Relaxed structures from a DFT study of these cases:
- tetraisopropoxohafnium adsorbed on TiN(111), with a full layer of O in the places of the next N, and H on one O in three
- the reaction O-H* + Hf(OiPr)4 → O-Hf(OiPr)3* + iPrOH (Hf(OiPr)4 = tetraisopropoxohafnium) on TiN(111), with a full layer of O in the places of the next N, and H on one O in three

They can include metastable forms and reference structures, such as a clean host or a free molecule. Learned potentials proposed many of the starting structures, and made any amorphous part.

A slab (C12H35HfN63O46Ti84), relaxed in r2SCAN+rVV10 with the first 84 atoms held:
241
Lattice="13.6884 0 0 -6.8442 11.8545 0 0 0 32.5" pbc="T T F"
O 4.563 0 6
O 1.63 0.564 6
O 12.385 1.129 6
O 9.452 1.694 6
O 6.518 2.258 6
O 3.585 2.822 6
O 0.652 3.387 6
O -2.281 3.952 6
O 8.474 4.516 6
O 5.541 5.08 6
O 2.607 5.645 6
O -0.326 6.21 6
O -3.259 6.774 6
O 7.496 7.338 6
O 4.563 7.903 6
O 1.63 8.468 6
O -1.304 9.032 6
O -4.237 9.596 6
O 6.518 10.161 6
O 3.585 10.726 6
O 0.652 11.29 6
Ti 9.126 0 6.95
Ti 6.192 0.564 6.95
Ti 3.259 1.129 6.95
Ti 0.326 1.694 6.95
Ti 11.081 2.258 6.95
Ti 8.148 2.822 6.95
Ti 5.215 3.387 6.95
Ti 2.281 3.952 6.95
Ti -0.652 4.516 6.95
Ti 10.103 5.08 6.95
Ti 7.17 5.645 6.95
Ti 4.237 6.21 6.95
Ti 1.304 6.774 6.95
Ti -1.63 7.338 6.95
Ti -4.563 7.903 6.95
Ti 6.192 8.468 6.95
Ti 3.259 9.032 6.95
Ti 0.326 9.596 6.95
Ti -2.607 10.161 6.95
Ti -5.541 10.726 6.95
Ti 5.215 11.29 6.95
N 0 0 8.17
N 10.755 0.564 8.17
N 7.822 1.129 8.17
N 4.889 1.694 8.17
N 1.956 2.258 8.17
N -0.978 2.822 8.17
N 9.778 3.387 8.17
N 6.844 3.952 8.17
N 3.911 4.516 8.17
N 0.978 5.08 8.17
N -1.956 5.645 8.17
N 8.8 6.21 8.17
N 5.866 6.774 8.17
N 2.933 7.338 8.17
N 0 7.903 8.17
N -2.933 8.468 8.17
N 7.822 9.032 8.17
N 4.889 9.596 8.17
N 1.956 10.161 8.17
N -0.978 10.726 8.17
N -3.911 11.29 8.17
Ti 4.563 0 9.389
Ti 1.63 0.564 9.389
Ti 12.385 1.129 9.389
Ti 9.452 1.694 9.389
Ti 6.518 2.258 9.389
Ti 3.585 2.822 9.389
Ti 0.652 3.387 9.389
Ti -2.281 3.952 9.389
Ti 8.474 4.516 9.389
Ti 5.541 5.08 9.389
Ti 2.607 5.645 9.389
Ti -0.326 6.21 9.389
Ti -3.259 6.774 9.389
Ti 7.496 7.338 9.389
Ti 4.563 7.903 9.389
Ti 1.63 8.468 9.389
Ti -1.304 9.032 9.389
Ti -4.237 9.596 9.389
Ti 6.518 10.161 9.389
Ti 3.585 10.726 9.389
Ti 0.652 11.29 9.389
N 9.122 0.004 10.614
N 6.194 0.565 10.613
N 3.258 1.128 10.613
N 0.323 1.697 10.613
N 11.085 2.258 10.61
N 8.148 2.819 10.615
N 5.213 3.389 10.613
N 2.284 3.954 10.614
N -0.653 4.513 10.611
N 10.1 5.083 10.61
N 7.173 5.647 10.613
N 4.236 6.205 10.613
N 1.302 6.779 10.61
N -1.626 7.341 10.611
N 9.123 7.901 10.61
N 6.189 8.471 10.614
N 3.263 9.035 10.614
N 0.325 9.594 10.613
N -2.611 10.164 10.615
N -5.536 10.728 10.614
N 5.214 11.287 10.614
Ti 0.002 0.002 11.836
Ti 10.753 0.565 11.836
Ti 4.889 1.695 11.836
Ti 1.958 2.256 11.833
Ti 9.783 3.387 11.834
Ti 6.841 3.95 11.833
Ti 3.91 4.513 11.849
Ti 0.975 5.086 11.833
Ti -1.956 5.646 11.819
Ti 5.865 6.773 11.833
Ti 2.935 7.338 11.834
Ti -2.936 8.466 11.834
Ti 7.823 9.036 11.836
Ti 1.954 10.163 11.836
Ti -0.976 10.73 11.835
Ti -3.907 11.294 11.85
Ti 7.818 1.131 11.851
Ti -0.98 2.828 11.854
Ti 8.805 6.21 11.854
Ti -0.004 7.901 11.855
Ti 4.888 9.598 11.851
N 1.633 0.563 13.073
N 12.386 1.143 13.068
N 9.444 1.692 13.07
N 6.53 2.25 13.072
N 3.587 2.838 13.07
N 0.644 3.381 13.059
N -2.277 3.946 13.059
N 8.471 4.525 13.057
N 5.536 5.078 13.071
N 2.615 5.639 13.065
N -0.325 6.219 13.057
N -3.267 6.774 13.057
N 7.506 7.331 13.065
N 4.566 7.916 13.067
N 1.618 8.464 13.066
N -1.295 9.03 13.062
N -4.235 9.606 13.069
N 6.506 10.159 13.068
N 3.594 10.718 13.069
N 0.652 11.298 13.074
N -2.294 11.85 13.072
Ti 3.271 1.214 14.249
Ti 5.281 3.336 14.25
Ti 2.198 3.937 14.248
Ti -0.64 4.568 14.216
Ti 10.136 5.044 14.218
Ti 4.252 6.287 14.244
Ti -1.686 7.327 14.218
Ti 6.254 8.417 14.249
Ti 3.184 9.006 14.25
Ti -5.614 10.701 14.246
Ti 2.34 11.805 14.247
Ti 6.112 0.536 14.252
Ti 0.366 1.652 14.272
Ti 11.022 2.237 14.27
Ti 8.178 2.906 14.252
Ti 7.115 5.631 14.268
Ti 1.358 6.733 14.254
Ti -4.553 7.965 14.264
Ti 0.344 9.662 14.268
Ti -2.554 10.096 14.252
Ti 5.23 11.37 14.251
O 10.753 0.565 15.267
O 4.888 1.695 15.271
O 1.953 2.266 15.271
O -0.986 2.829 15.331
O 9.788 3.396 15.272
O 6.85 3.954 15.271
O 0.968 5.089 15.263
O 8.808 6.209 15.319
O 5.864 6.773 15.268
O 2.934 7.335 15.266
O 0.005 7.89 15.329
O -2.933 8.458 15.275
O 7.824 9.034 15.268
O 1.957 10.163 15.272
O -0.981 10.721 15.274
O -6.841 11.853 15.27
O 7.823 1.134 15.383
O 3.909 4.517 15.382
O -1.967 5.651 15.428
O 4.89 9.596 15.384
O -3.91 11.29 15.383
H 7.835 1.143 16.345
H -0.994 3.197 16.308
H 3.909 4.521 16.345
H 9.131 6.093 16.315
H -0.232 7.691 16.299
H 4.893 9.595 16.346
H -3.919 11.291 16.345
H 0.878 2.944 17.327
H -1.212 9.384 17.261
H 7.097 6.56 17.395
O -0.875 3.971 17.504
H 7.742 4.095 17.538
O 9.753 5.867 17.552
O -0.923 7.394 17.605
H 1.437 5.306 17.698
Hf -1.926 5.686 17.653
H 1.117 9.024 17.977
C 0.341 3.495 18.109
C -1.014 8.734 18.122
C 7.641 6.748 18.323
H 8.066 7.753 18.272
C 8.203 4.293 18.508
C 1.207 4.663 18.55
C 8.73 5.716 18.553
H -3.101 8.532 18.625
H 9.018 3.579 18.658
C 0.325 9.106 18.725
H -0.636 1.737 18.877
H 2.145 4.296 18.975
H 6.925 6.718 19.148
C -2.169 8.859 19.095
H 0.306 10.136 19.089
C -0.004 2.549 19.241
H 7.456 4.137 19.29
H 0.701 5.256 19.316
H -2.288 9.902 19.397
H 9.205 5.906 19.52
O -2.04 5.57 19.577
H 0.563 8.444 19.561
H 0.903 2.117 19.67
H -0.541 3.083 20.026
H -1.995 8.26 19.991
H 9.802 4.234 20.956
C -2.247 5.648 20.962
H -2.907 6.508 21.16
H 11.38 3.516 21.296
H -0.429 6.774 21.277
C 10.75 4.39 21.47
H -0.26 5.032 21.539
C -0.925 5.888 21.675
H 10.555 4.467 22.541
H -1.086 6.032 22.746

A slab (C12H35HfN63O46Ti84), relaxed in r2SCAN+rVV10 with the first 84 atoms held:
241
Lattice="13.6884 0 0 -6.8442 11.8545 0 0 0 32.5" pbc="T T F"
O 4.563 0 6
O 1.63 0.564 6
O 12.385 1.129 6
O 9.452 1.694 6
O 6.518 2.258 6
O 3.585 2.822 6
O 0.652 3.387 6
O -2.281 3.952 6
O 8.474 4.516 6
O 5.541 5.08 6
O 2.607 5.645 6
O -0.326 6.21 6
O -3.259 6.774 6
O 7.496 7.338 6
O 4.563 7.903 6
O 1.63 8.468 6
O -1.304 9.032 6
O -4.237 9.596 6
O 6.518 10.161 6
O 3.585 10.726 6
O 0.652 11.29 6
Ti 9.126 0 6.95
Ti 6.192 0.564 6.95
Ti 3.259 1.129 6.95
Ti 0.326 1.694 6.95
Ti 11.081 2.258 6.95
Ti 8.148 2.822 6.95
Ti 5.215 3.387 6.95
Ti 2.281 3.952 6.95
Ti -0.652 4.516 6.95
Ti 10.103 5.08 6.95
Ti 7.17 5.645 6.95
Ti 4.237 6.21 6.95
Ti 1.304 6.774 6.95
Ti -1.63 7.338 6.95
Ti -4.563 7.903 6.95
Ti 6.192 8.468 6.95
Ti 3.259 9.032 6.95
Ti 0.326 9.596 6.95
Ti -2.607 10.161 6.95
Ti -5.541 10.726 6.95
Ti 5.215 11.29 6.95
N 0 0 8.17
N 10.755 0.564 8.17
N 7.822 1.129 8.17
N 4.889 1.694 8.17
N 1.956 2.258 8.17
N -0.978 2.822 8.17
N 9.778 3.387 8.17
N 6.844 3.952 8.17
N 3.911 4.516 8.17
N 0.978 5.08 8.17
N -1.956 5.645 8.17
N 8.8 6.21 8.17
N 5.866 6.774 8.17
N 2.933 7.338 8.17
N 0 7.903 8.17
N -2.933 8.468 8.17
N 7.822 9.032 8.17
N 4.889 9.596 8.17
N 1.956 10.161 8.17
N -0.978 10.726 8.17
N -3.911 11.29 8.17
Ti 4.563 0 9.389
Ti 1.63 0.564 9.389
Ti 12.385 1.129 9.389
Ti 9.452 1.694 9.389
Ti 6.518 2.258 9.389
Ti 3.585 2.822 9.389
Ti 0.652 3.387 9.389
Ti -2.281 3.952 9.389
Ti 8.474 4.516 9.389
Ti 5.541 5.08 9.389
Ti 2.607 5.645 9.389
Ti -0.326 6.21 9.389
Ti -3.259 6.774 9.389
Ti 7.496 7.338 9.389
Ti 4.563 7.903 9.389
Ti 1.63 8.468 9.389
Ti -1.304 9.032 9.389
Ti -4.237 9.596 9.389
Ti 6.518 10.161 9.389
Ti 3.585 10.726 9.389
Ti 0.652 11.29 9.389
N 9.122 0.002 10.614
N 6.197 0.567 10.614
N 3.259 1.126 10.614
N 0.322 1.698 10.613
N 11.083 2.259 10.614
N 8.146 2.821 10.615
N 5.212 3.39 10.614
N 2.285 3.951 10.61
N -0.651 4.513 10.614
N 10.102 5.083 10.614
N 7.173 5.647 10.615
N 4.237 6.206 10.611
N 1.301 6.777 10.611
N -1.626 7.34 10.613
N 9.125 7.898 10.614
N 6.191 8.471 10.61
N 3.262 9.035 10.611
N 0.323 9.595 10.611
N -2.61 10.164 10.614
N -5.537 10.727 10.613
N 5.214 11.287 10.612
Ti -0.002 0.002 11.833
Ti 10.756 0.569 11.834
Ti 4.89 1.695 11.836
Ti 1.953 2.258 11.834
Ti 9.776 3.389 11.835
Ti 6.848 3.949 11.837
Ti 0.982 5.081 11.834
Ti -1.96 5.645 11.834
Ti 5.865 6.779 11.836
Ti 2.934 7.341 11.82
Ti -2.933 8.467 11.835
Ti 7.824 9.031 11.834
Ti 1.953 10.159 11.836
Ti -0.978 10.73 11.836
Ti 7.825 1.131 11.851
Ti -0.983 2.826 11.85
Ti 3.909 4.523 11.855
Ti 8.799 6.206 11.852
Ti 0.005 7.903 11.855
Ti 4.886 9.594 11.854
Ti -3.91 11.291 11.851
N 1.638 0.557 13.065
N 12.385 1.137 13.071
N 9.438 1.689 13.072
N 6.52 2.256 13.076
N 3.588 2.837 13.065
N 0.642 3.386 13.067
N -2.27 3.944 13.073
N 8.475 4.532 13.073
N 5.534 5.075 13.062
N 2.614 5.641 13.056
N -0.328 6.219 13.061
N -3.263 6.773 13.075
N 7.504 7.332 13.069
N 4.564 7.911 13.057
N 1.624 8.465 13.056
N -1.295 9.023 13.067
N -4.233 9.609 13.067
N 6.506 10.158 13.063
N 3.593 10.724 13.06
N 0.654 11.302 13.07
N -2.293 11.852 13.069
Ti 6.117 0.54 14.25
Ti 3.274 1.209 14.246
Ti 0.384 1.643 14.244
Ti 8.159 2.907 14.25
Ti 4.254 6.259 14.223
Ti 1.34 6.736 14.216
Ti -4.548 7.981 14.246
Ti 3.209 9.023 14.219
Ti -5.617 10.701 14.246
Ti 11.001 2.229 14.25
Ti 5.254 3.35 14.276
Ti 2.224 3.93 14.258
Ti -0.619 4.599 14.256
Ti 10.169 5.027 14.251
Ti 7.083 5.632 14.259
Ti -1.69 7.321 14.278
Ti 6.242 8.428 14.253
Ti 0.337 9.659 14.251
Ti -2.544 10.11 14.25
Ti 5.227 11.352 14.266
Ti 2.337 11.788 14.257
O 0.001 0.002 15.27
O 10.753 0.561 15.27
O 4.887 1.695 15.275
O 1.952 2.259 15.262
O 9.777 3.387 15.271
O 6.841 3.956 15.274
O 3.899 4.529 15.325
O 0.991 5.089 15.27
O -1.95 5.644 15.27
O 5.856 6.784 15.274
O 0.01 7.896 15.319
O -2.934 8.469 15.273
O 7.822 9.033 15.267
O 4.889 9.593 15.316
O 1.956 10.148 15.273
O -0.973 10.725 15.272
O 7.823 1.129 15.385
O -0.977 2.824 15.382
O 8.799 6.211 15.383
O 2.94 7.341 15.446
O -3.912 11.292 15.382
H 7.821 1.14 16.348
H -0.976 2.825 16.344
H 3.733 4.854 16.315
H 8.804 6.214 16.346
H 0.348 7.862 16.3
H 4.698 9.363 16.31
H -3.917 11.294 16.345
H 3.493 2.722 17.357
H 5.614 11.265 17.422
H 5.7 3.975 17.564
O 3.452 5.446 17.555
Hf 2.93 7.4 17.643
O 1.001 7.948 17.567
O 4.288 8.868 17.594
H 6.955 9.098 17.593
H -0.601 9.209 17.551
H 1.439 10.541 17.789
H 2.072 3.311 18.229
C 3.152 3.169 18.293
C 0.164 8.884 18.269
C 5.087 11.016 18.346
H 4.065 11.392 18.271
C 5.364 4.359 18.53
C 3.851 4.492 18.553
C 6.488 8.927 18.566
C 5.09 9.518 18.594
H 5.837 5.331 18.689
H 6.45 7.85 18.745
C 0.976 10.101 18.675
H -1.128 7.351 19.045
H 3.366 2.47 19.105
H 0.335 10.848 19.148
H 5.588 11.529 19.17
H 5.702 3.675 19.313
H 7.111 9.384 19.338
C -0.512 8.169 19.422
H 1.762 9.824 19.383
H 3.525 4.887 19.521
O 3.03 7.363 19.575
H 4.617 9.308 19.558
H -1.149 8.856 19.982
H 0.237 7.752 20.097
H 4.966 5.986 20.784
C 3.166 7.185 20.964
H 5.258 7.706 21.074
H 2.533 6.333 21.256
C 4.61 6.863 21.325
H 1.648 8.649 21.48
H 3.299 9.284 21.451
C 2.686 8.419 21.716
H 4.701 6.668 22.395
H 2.767 8.26 22.793

A slab (C12H35HfN63O46Ti84), relaxed in r2SCAN+rVV10 with the first 84 atoms held:
241
Lattice="13.6884 0 0 -6.8442 11.8545 0 0 0 32.5" pbc="T T F"
O 4.563 0 6
O 1.63 0.564 6
O 12.385 1.129 6
O 9.452 1.694 6
O 6.518 2.258 6
O 3.585 2.822 6
O 0.652 3.387 6
O -2.281 3.952 6
O 8.474 4.516 6
O 5.541 5.08 6
O 2.607 5.645 6
O -0.326 6.21 6
O -3.259 6.774 6
O 7.496 7.338 6
O 4.563 7.903 6
O 1.63 8.468 6
O -1.304 9.032 6
O -4.237 9.596 6
O 6.518 10.161 6
O 3.585 10.726 6
O 0.652 11.29 6
Ti 9.126 0 6.95
Ti 6.192 0.564 6.95
Ti 3.259 1.129 6.95
Ti 0.326 1.694 6.95
Ti 11.081 2.258 6.95
Ti 8.148 2.822 6.95
Ti 5.215 3.387 6.95
Ti 2.281 3.952 6.95
Ti -0.652 4.516 6.95
Ti 10.103 5.08 6.95
Ti 7.17 5.645 6.95
Ti 4.237 6.21 6.95
Ti 1.304 6.774 6.95
Ti -1.63 7.338 6.95
Ti -4.563 7.903 6.95
Ti 6.192 8.468 6.95
Ti 3.259 9.032 6.95
Ti 0.326 9.596 6.95
Ti -2.607 10.161 6.95
Ti -5.541 10.726 6.95
Ti 5.215 11.29 6.95
N 0 0 8.17
N 10.755 0.564 8.17
N 7.822 1.129 8.17
N 4.889 1.694 8.17
N 1.956 2.258 8.17
N -0.978 2.822 8.17
N 9.778 3.387 8.17
N 6.844 3.952 8.17
N 3.911 4.516 8.17
N 0.978 5.08 8.17
N -1.956 5.645 8.17
N 8.8 6.21 8.17
N 5.866 6.774 8.17
N 2.933 7.338 8.17
N 0 7.903 8.17
N -2.933 8.468 8.17
N 7.822 9.032 8.17
N 4.889 9.596 8.17
N 1.956 10.161 8.17
N -0.978 10.726 8.17
N -3.911 11.29 8.17
Ti 4.563 0 9.389
Ti 1.63 0.564 9.389
Ti 12.385 1.129 9.389
Ti 9.452 1.694 9.389
Ti 6.518 2.258 9.389
Ti 3.585 2.822 9.389
Ti 0.652 3.387 9.389
Ti -2.281 3.952 9.389
Ti 8.474 4.516 9.389
Ti 5.541 5.08 9.389
Ti 2.607 5.645 9.389
Ti -0.326 6.21 9.389
Ti -3.259 6.774 9.389
Ti 7.496 7.338 9.389
Ti 4.563 7.903 9.389
Ti 1.63 8.468 9.389
Ti -1.304 9.032 9.389
Ti -4.237 9.596 9.389
Ti 6.518 10.161 9.389
Ti 3.585 10.726 9.389
Ti 0.652 11.29 9.389
N 9.123 0.003 10.614
N 6.197 0.567 10.613
N 3.258 1.126 10.614
N 0.321 1.698 10.613
N 11.083 2.259 10.614
N 8.147 2.821 10.614
N 5.212 3.39 10.613
N 2.285 3.951 10.61
N -0.652 4.513 10.614
N 10.102 5.083 10.614
N 7.173 5.647 10.614
N 4.237 6.206 10.611
N 1.3 6.777 10.611
N -1.627 7.34 10.613
N 9.125 7.898 10.614
N 6.191 8.472 10.61
N 3.263 9.035 10.611
N 0.324 9.594 10.61
N -2.611 10.164 10.614
N -5.537 10.727 10.613
N 5.214 11.288 10.613
Ti -0.002 0.002 11.835
Ti 10.756 0.569 11.836
Ti 4.89 1.695 11.834
Ti 1.952 2.258 11.834
Ti 9.777 3.388 11.835
Ti 6.847 3.95 11.834
Ti 0.981 5.081 11.834
Ti -1.959 5.645 11.835
Ti 5.864 6.779 11.835
Ti 2.933 7.34 11.818
Ti -2.934 8.467 11.835
Ti 7.825 9.031 11.834
Ti 1.953 10.158 11.835
Ti -0.977 10.73 11.833
Ti 7.826 1.131 11.851
Ti -0.981 2.826 11.852
Ti 3.909 4.522 11.853
Ti 8.798 6.207 11.851
Ti 0.004 7.903 11.854
Ti 4.886 9.595 11.853
Ti -3.911 11.291 11.851
N 1.638 0.558 13.067
N 12.385 1.135 13.075
N 9.438 1.689 13.072
N 6.521 2.257 13.074
N 3.589 2.836 13.065
N 0.642 3.385 13.068
N -2.27 3.943 13.073
N 8.475 4.531 13.072
N 5.534 5.074 13.061
N 2.613 5.642 13.056
N -0.329 6.22 13.061
N -3.263 6.773 13.075
N 7.505 7.331 13.067
N 4.562 7.911 13.056
N 1.624 8.465 13.055
N -1.296 9.022 13.065
N -4.233 9.609 13.067
N 6.505 10.16 13.065
N 3.595 10.724 13.062
N 0.654 11.301 13.066
N -2.293 11.851 13.067
Ti 6.119 0.539 14.245
Ti 3.273 1.209 14.246
Ti 0.385 1.645 14.246
Ti 4.254 6.26 14.221
Ti 1.336 6.736 14.218
Ti -4.55 7.981 14.247
Ti 6.242 8.43 14.246
Ti 3.209 9.023 14.22
Ti 0.336 9.658 14.246
Ti -2.545 10.11 14.25
Ti -5.616 10.699 14.246
Ti 11.002 2.23 14.251
Ti 8.16 2.907 14.251
Ti 5.258 3.35 14.276
Ti 2.223 3.931 14.254
Ti -0.621 4.599 14.256
Ti 10.169 5.028 14.25
Ti 7.084 5.632 14.257
Ti -1.689 7.32 14.28
Ti 5.228 11.355 14.278
Ti 2.336 11.79 14.253
O 0.004 0.002 15.27
O 10.751 0.561 15.272
O 4.889 1.691 15.268
O 1.957 2.262 15.27
O 9.776 3.388 15.271
O 6.842 3.957 15.272
O 3.901 4.53 15.322
O 0.991 5.089 15.271
O -1.951 5.644 15.27
O 5.855 6.783 15.266
O 0.009 7.899 15.319
O -2.934 8.47 15.273
O 7.818 9.032 15.27
O 4.885 9.589 15.328
O 1.955 10.147 15.267
O -0.973 10.726 15.268
O 7.821 1.128 15.385
O -0.977 2.825 15.384
O 8.798 6.21 15.384
O 2.936 7.339 15.44
O -3.912 11.291 15.382
H 7.818 1.134 16.347
H -0.977 2.83 16.346
H 3.742 4.832 16.31
H 8.806 6.204 16.347
H 0.354 7.906 16.305
H 4.747 9.326 16.314
H -3.918 11.292 16.345
H 4.334 2.824 17.373
H 6.557 10.382 17.38
H 6.976 7.885 17.474
O 1.021 8.059 17.541
H -0.475 9.441 17.452
O 3.43 5.431 17.565
Hf 2.916 7.38 17.639
O 4.416 8.701 17.606
H 1.869 3.278 17.708
H 1.665 10.629 17.656
H 5.521 3.935 18.07
C 0.259 9.093 18.19
C 4.576 3.419 18.256
C 6.031 10.33 18.336
H 5.238 11.081 18.334
C 6.511 7.856 18.463
C 3.473 4.412 18.577
H 6.064 6.869 18.608
C 5.457 8.945 18.567
C 1.161 10.26 18.551
C 2.109 3.751 18.664
H 1.337 4.49 18.893
H 0.572 11.071 18.987
H 4.713 2.736 19.098
H -1.109 7.676 19.059
H 6.74 10.576 19.13
H 7.283 8.004 19.222
H 1.914 9.955 19.281
H 2.1 2.986 19.445
C -0.471 8.502 19.379
H 3.707 4.915 19.522
O 2.934 7.335 19.573
H 4.989 8.902 19.556
H -1.096 9.258 19.859
H 0.247 8.125 20.108
C 3.146 7.253 20.96
H 2.35 5.242 21.146
H 4.185 6.925 21.123
H 3.605 9.366 21.141
H 1.17 6.525 21.429
H 1.929 8.948 21.52
C 2.209 6.229 21.586
C 2.965 8.618 21.611
H 2.387 6.156 22.66
H 3.217 8.568 22.673

A slab (C12H35HfN63O46Ti84), relaxed in r2SCAN+rVV10 with the first 84 atoms held:
241
Lattice="13.6884 0 0 -6.8442 11.8545 0 0 0 32.5" pbc="T T F"
O 4.563 0 6
O 1.63 0.564 6
O 12.385 1.129 6
O 9.452 1.694 6
O 6.518 2.258 6
O 3.585 2.822 6
O 0.652 3.387 6
O -2.281 3.952 6
O 8.474 4.516 6
O 5.541 5.08 6
O 2.607 5.645 6
O -0.326 6.21 6
O -3.259 6.774 6
O 7.496 7.338 6
O 4.563 7.903 6
O 1.63 8.468 6
O -1.304 9.032 6
O -4.237 9.596 6
O 6.518 10.161 6
O 3.585 10.726 6
O 0.652 11.29 6
Ti 9.126 0 6.95
Ti 6.192 0.564 6.95
Ti 3.259 1.129 6.95
Ti 0.326 1.694 6.95
Ti 11.081 2.258 6.95
Ti 8.148 2.822 6.95
Ti 5.215 3.387 6.95
Ti 2.281 3.952 6.95
Ti -0.652 4.516 6.95
Ti 10.103 5.08 6.95
Ti 7.17 5.645 6.95
Ti 4.237 6.21 6.95
Ti 1.304 6.774 6.95
Ti -1.63 7.338 6.95
Ti -4.563 7.903 6.95
Ti 6.192 8.468 6.95
Ti 3.259 9.032 6.95
Ti 0.326 9.596 6.95
Ti -2.607 10.161 6.95
Ti -5.541 10.726 6.95
Ti 5.215 11.29 6.95
N 0 0 8.17
N 10.755 0.564 8.17
N 7.822 1.129 8.17
N 4.889 1.694 8.17
N 1.956 2.258 8.17
N -0.978 2.822 8.17
N 9.778 3.387 8.17
N 6.844 3.952 8.17
N 3.911 4.516 8.17
N 0.978 5.08 8.17
N -1.956 5.645 8.17
N 8.8 6.21 8.17
N 5.866 6.774 8.17
N 2.933 7.338 8.17
N 0 7.903 8.17
N -2.933 8.468 8.17
N 7.822 9.032 8.17
N 4.889 9.596 8.17
N 1.956 10.161 8.17
N -0.978 10.726 8.17
N -3.911 11.29 8.17
Ti 4.563 0 9.389
Ti 1.63 0.564 9.389
Ti 12.385 1.129 9.389
Ti 9.452 1.694 9.389
Ti 6.518 2.258 9.389
Ti 3.585 2.822 9.389
Ti 0.652 3.387 9.389
Ti -2.281 3.952 9.389
Ti 8.474 4.516 9.389
Ti 5.541 5.08 9.389
Ti 2.607 5.645 9.389
Ti -0.326 6.21 9.389
Ti -3.259 6.774 9.389
Ti 7.496 7.338 9.389
Ti 4.563 7.903 9.389
Ti 1.63 8.468 9.389
Ti -1.304 9.032 9.389
Ti -4.237 9.596 9.389
Ti 6.518 10.161 9.389
Ti 3.585 10.726 9.389
Ti 0.652 11.29 9.389
N 9.121 0.003 10.615
N 6.195 0.568 10.615
N 3.258 1.126 10.615
N 0.322 1.696 10.61
N 11.084 2.26 10.612
N 8.148 2.819 10.615
N 5.212 3.389 10.613
N 2.285 3.953 10.611
N -0.653 4.513 10.61
N 10.101 5.084 10.614
N 7.173 5.645 10.614
N 4.238 6.205 10.609
N 1.301 6.778 10.611
N -1.627 7.342 10.61
N 9.124 7.899 10.613
N 6.189 8.472 10.612
N 3.262 9.034 10.614
N 0.325 9.594 10.612
N -2.609 10.164 10.614
N -5.536 10.727 10.613
N 5.213 11.289 10.613
Ti 0.002 -0.001 11.834
Ti 10.753 0.569 11.835
Ti 4.891 1.693 11.836
Ti 1.952 2.26 11.833
Ti 9.773 3.387 11.834
Ti 6.842 3.948 11.837
Ti 0.976 5.082 11.82
Ti -1.952 5.648 11.833
Ti 8.799 6.207 11.85
Ti 5.868 6.778 11.832
Ti 2.933 7.335 11.831
Ti -2.935 8.469 11.834
Ti 7.822 9.033 11.836
Ti 4.887 9.601 11.848
Ti 1.956 10.166 11.834
Ti -0.973 10.726 11.837
Ti -3.908 11.292 11.85
Ti 7.821 1.129 11.852
Ti -0.977 2.826 11.854
Ti 3.907 4.518 11.855
Ti 0.001 7.901 11.854
N 1.638 0.559 13.067
N 12.384 1.142 13.064
N 9.446 1.693 13.075
N 6.521 2.256 13.077
N 3.592 2.832 13.063
N 0.645 3.387 13.056
N 11.41 3.942 13.062
N 8.479 4.53 13.071
N 5.53 5.074 13.066
N 2.611 5.639 13.054
N -0.324 6.216 13.057
N -3.269 6.77 13.067
N 7.506 7.331 13.067
N 4.564 7.915 13.065
N 1.619 8.469 13.061
N -1.292 9.027 13.067
N -4.235 9.611 13.067
N 6.506 10.157 13.067
N 3.593 10.716 13.069
N 0.653 11.297 13.075
N -2.295 11.853 13.072
Ti 6.115 0.543 14.248
Ti 0.368 1.655 14.248
Ti 8.166 2.902 14.249
Ti 2.234 3.928 14.224
Ti -0.651 4.569 14.224
Ti 7.093 5.621 14.248
Ti 4.249 6.268 14.242
Ti 1.349 6.742 14.217
Ti -1.688 7.321 14.243
Ti -4.548 7.983 14.248
Ti 6.252 8.416 14.249
Ti -2.547 10.108 14.25
Ti -5.616 10.702 14.249
Ti 5.231 11.369 14.245
Ti 2.34 11.801 14.248
Ti 3.26 1.219 14.256
Ti 11.024 2.238 14.279
Ti 5.262 3.35 14.286
Ti 10.179 5.035 14.257
Ti 3.182 8.992 14.251
Ti 0.337 9.665 14.278
O 0.001 0.005 15.269
O 10.756 0.562 15.269
O 4.882 1.692 15.27
O 1.945 2.268 15.268
O -0.967 2.829 15.321
O 9.78 3.393 15.272
O 6.847 3.955 15.272
O 3.898 4.521 15.33
O -1.943 5.65 15.272
O 5.863 6.777 15.266
O 2.93 7.328 15.262
O 0.009 7.894 15.332
O -2.933 8.466 15.268
O 7.821 9.033 15.269
O 1.961 10.156 15.272
O -0.98 10.727 15.274
O 7.822 1.13 15.385
O 0.971 5.075 15.433
O 8.803 6.21 15.382
O 4.886 9.595 15.383
O -3.912 11.295 15.384
H 7.818 1.131 16.347
H -0.687 3.028 16.313
H 3.577 4.706 16.308
H 8.803 6.203 16.344
H 0.054 7.575 16.3
H 4.877 9.598 16.345
H -3.905 11.301 16.346
H 12.063 1.126 17.322
H -1.906 7.571 17.275
H 4.769 6.141 17.376
H 0.879 0.939 17.516
O -0.137 3.427 17.549
O 2.977 5.177 17.51
O -0.035 6.825 17.6
Hf 0.968 5.114 17.656
H 3.016 7.84 17.678
H -0.421 9.404 17.979
C 3.996 5.976 18.138
C -1.234 7.415 18.128
H 11.214 2.414 18.186
C 12.03 1.691 18.255
C 0.839 1.435 18.489
C -0.34 2.391 18.526
C 3.43 7.325 18.548
H 1.776 1.976 18.644
H -2.083 5.5 18.643
C -0.885 8.761 18.73
H 4.988 4.246 18.952
H 4.216 7.945 18.985
H 11.808 0.996 19.068
C -1.914 6.477 19.105
H -1.784 9.261 19.096
H 0.742 0.675 19.268
C 4.592 5.203 19.297
H 2.642 7.204 19.296
H -2.882 6.887 19.4
H -0.388 2.885 19.502
O 1.006 4.969 19.582
H -0.189 8.636 19.563
H 5.403 5.768 19.76
H 3.826 5.013 20.049
H -1.311 6.342 20.004
H 1.246 2.736 21.026
C 0.815 4.859 20.968
H -0.261 4.71 21.151
H 0.728 7.004 21.222
H 2.636 3.77 21.368
C 1.562 3.654 21.522
H 2.319 6.298 21.538
C 1.244 6.146 21.656
H 1.377 3.55 22.593
H 1.016 6.106 22.723
